Within scalar-relativistic PBE0, a neutral Zn atom interacting with a neutral Ge atom in vacuum (collision: head-on, energy: CM frame, electronic state: lowest found) (remark: not checked against measurements) is found to have a minimum interatomic separation R_min in a collision at 1 eV of 1.876 angstrom, a minimum interatomic separation R_min in a collision at 3 eV of 1.731 angstrom, a minimum interatomic separation R_min in a collision at 10 eV of 1.502 angstrom, a minimum interatomic separation R_min in a collision at 30 eV of 1.261 angstrom, a minimum interatomic separation R_min in a collision at 100 eV of 1.004 angstrom and a minimum interatomic separation R_min in a collision at 300 eV of 0.794 angstrom.

The etch reaction LaF3(s) + 2 CH3COOH(g) → LaF(CH3COO)2(g) + 2 HF(g) of bulk LaF3 [P-3c1] was studied in rev-vdW-DF2//r²SCAN+rVV10 (remark: only r2SCAN+rVV10 has a lab check's verdict), where its ΔE_rxn per atom removed (overall reaction) equals 3.72 eV.

Within DFT (PBEsol), ZrO₂:Mg (Pca2₁, 3.12% cation-site substitution, 1.56% of O sites vacant for charge balance) (0% biaxial strain relative to the polar phase's (111) plane, lowest-energy orientation for this phase, one Zr₃₁MgO₆₃ SQS cell) (remark: not checked against measurements) is found to have a shortest pseudocubic lattice parameter of 5.054 angstrom, a pseudocubic lattice parameter bpc, with apc ≤ bpc ≤ cpc of 5.079 angstrom and a longest pseudocubic axis of 5.250 angstrom.

Within scalar-relativistic PBE0, a neutral K atom interacting with a neutral Hg atom in vacuum (lowest-energy state found, with respect to the isolated atoms) (remark: not checked against measurements) is found to have an interaction energy ΔE_int at 0.7 Å of 699.9 eV, an interaction energy ΔE_int at 0.8 Å of 420.4 eV, an interaction energy ΔE_int at 0.9 Å of 261.7 eV, an interaction energy ΔE_int at 1 Å of 168.9 eV, an interaction energy ΔE_int at 1.1 Å of 112.0 eV and an interaction energy ΔE_int at 1.2 Å of 75.69 eV.

Within ωB97X-D3(BJ), gaseous SiCl3(OSiMe3)⁻ (doublet, anion of: trichloro(trimethylsiloxy)silane) is found to have a zero point energy (ZPE) of 3.285 eV.

monoclinic (P21/c) Hf0.5Zr0.5O2 with La on 6.25% of the cation sites and compensating vacancies on 1.56% of the O sites (clamped to the polar phase's (111) plane at +3% biaxial strain, in its own lowest orientation, one quasi-random Hf15Zr15La2O63 cell) was studied in r²SCAN+rVV10, where its effective coordination number (ECN) of O equals 3.3 and its average length of bonds to O equals 2.140 angstrom.

ZrO₂:Sc (Pca2₁, 6.25% cation-site substitution, 1.56% of O sites vacant for charge balance) (film orientation (111), 0% biaxial strain, Zr₃₀Sc₂O₆₃ simulation cell, one quasi-random structure) was studied in r²SCAN+rVV10 (remark: not checked against measurements), where its a lattice parameter equals 5.257 angstrom, its b-axis lattice parameter equals 5.055 angstrom and its unit-cell edge c equals 5.101 angstrom.

Within r2SCAN meta-GGA, a boron interstitial defect in monoclinic HfO₂ [P2₁/c] (spin magnetic moments of 1 and 0 μB in charge states -2 and -3, respectively, metastable in charge state -2) (remark: one charge is never the lowest (negative U)) is found to have a ΔQ (-2/-3) of 2.65 amu^½ Å and a maximum displacement of any atom between the q = -2 and q = -3 geometries of 0.21 angstrom.

dissociative electron attachment to gas-phase SF₆ yielding F⁻ and SF₅ was studied in PBE0-D3(BJ)//ωB97X-D3(BJ) (remark: not checked against measurements), where its thermochemical threshold Eth(0 K) equals 0.94 eV.

an intermediate of the gas-phase protolysis Ru(dmpd)2 + HCl → Ru(dmpd)Cl + Hdmpd (singlet, whose only reacting bonds are the old Ru-C and the new H-C; Hdmpd: 2,4-dimethyl-1,3-pentadiene, dmpd: 2,4-dimethylpentadienyl) was studied in ωB97X-D3(BJ), where its entropy minus the summed entropies of the isolated reactants, all at 1 bar and 298 K equals -136.7 J/(mol K), its r_Ru–H (extra reactant–reactant bond) equals 1.91 angstrom, its Mayer bond order of the additional Ru–H bond between the two reactants equals 0.21 and its q_Hirshfeld (first reactant fragment) equals 0.56 e.

Within HSE06 on r²SCAN geometries, a recoiling N atom in AlN [P63mc] (wurtzite structure, bonded to 4 Al, 192-atom cell at 0 K, kicked about 3° off the line of one of its bonds, towards that neighbour, 3° from pointing at a bonded neighbour, 71° from the c axis, on a line that passes 0.1 Å from the Al atom 1.9 Å ahead, one trajectory after a recoil of 39.1 eV) (remark: not checked against measurements) is found to have a stored energy of the relaxed damage of 11.56 eV.

Within PBEsol on rescaled r²SCAN geometries, one S atom captured by the Sc monovacancy in Al₃Sc intermetallic [Pm3̄m] (S neighboring 4 Al and 1 Sc, vacancy creation included, reference states: S₂(g) for added S, elemental scandium for removed Sc) (remark: not checked against measurements) is found to have a solution energy E_sol excluding zero-point energy of 1.75 eV and a heat of solution with the ZPE correction calculated in r2SCAN of 1.77 eV.

A vacancy of Si in Si2N2O [Cmc21] (charge -3, spin 1/2, about C1 symmetry, nucleus: N with 2 Si at 1.63 to 1.64 Å, 2.77 Å from the atom with the most spin) was studied in r²SCAN on HSE06 geometries (remark: in a test radical the isotropic part was over 25% off the all-electron value), where its ¹⁴N Fermi contact hyperfine constant equals 38.2 MHz and its dipolar hyperfine coupling T of ¹⁴N (A∥ = A_iso + 2T) equals 9.92 MHz.

The reaction [CH3O3S]* + MoCl5 → Cl* + [CH3O3S]MoCl4 at a full inhibitor layer of methanesulfonic acid (bound by MeSO3H + NH2* → CH3SO3* + NH3; 3.4 per nm²) on amorphous Si₃N₄ with 4.3 NH₂ and 4.3 NH per 100 Å² of surface (1.16 nm² slab cell, gas phase at 10 Pa) was studied in transition-state theory on rev-vdW-DF2//r²SCAN+rVV10 (remark: not checked against measurements; its edge-sharing tetrahedra may be unusually reactive; one patch of a glass that a learned potential made; the slab has a lower form; with estimated vibrations), where its log10 of the first-order rate constant for reaction of the adsorbed species, in s⁻¹, at 400 °C equals -3.2.

Within rev-vdW-DF2, the reaction Ir(CO)* → Ir* + CO* on Ir(111) precovered with 5.8 CO per nm² (1.03 nm² cell) (remark: this method missed its lab check on clean surfaces' barriers) is found to have an intrinsic activation energy of the surface step, from the adsorbed reactant of 0.83 eV and a coverage-induced shift of the transition-state energy from its clean-surface value, both relative to the gas phase of 0.59 eV.

the gas-phase reaction Pt(CH3)2(cod) → Pt(CH3)(cod) + CH3 (cod: 1,5-cyclooctadiene) was studied in a collision-limit estimate on ωB97M-V//PBE0-D3(BJ) with Lindemann falloff (remark: not checked against measurements), where its log₁₀ kub (s⁻¹), upper bound at T = 300 °C and p(N₂) = 100 Pa equals -7.9.